Computed values

an unsupported (111) nanosheet comprising 5 cationic layers of orthorhombic Pca21-HfO2 (polar axis c, 1×2 cell, with 3 × (OH⁻ added on the positive face and H⁺ added on the negative face) per 90 Å² cell) was studied in one-shot HSE06 on r2SCAN+rVV10 orbitals and geometries (remark: not checked against measurements; sensitive to the arrangement of H; the k-mesh can miss a band edge), where its EA (bulk band edge, positive polar face) equals 1.16 eV and its Eea relative to the bulk conduction-band edge (negatively polarised face) equals 0.31 eV.

Within r2SCAN+rVV10, an unsupported (110) nanosheet comprising 8 cationic layers of orthorhombic Pca21-ZrO2 (polar axis c, at -1.5% biaxial strain, bare) (remark: not checked against measurements; the k-mesh can miss a band edge) is found to have an E_vac − E_CBM(bulk) averaged over both faces of 1.66 eV.